surface step SiHOC(CH3)(CHC(CH3)(O))* → H* + SiOC(CH3)(CHC(CH3)(O))* on Sc/Si-terminated ScSi (010) (cell setting c < a < b) | optB88-vdW//rev-vdW-DF2 (remark: not checked against measurements) | reaction energy (each species adsorbed separately) 0.03 eV
amorphous gallium zinc oxide with an atomic Ga:Zn ratio of 2:1, Zn atom (bonded to 4 O at 1.95 to 2.03 Å), non-defective cell, melt-quench realization 7 | LAK on r2SCAN geometries (remark: such values missed their lab check; a learned potential made the glass) | quadrupole coupling C_Q of ⁶⁷Zn 36.9 MHz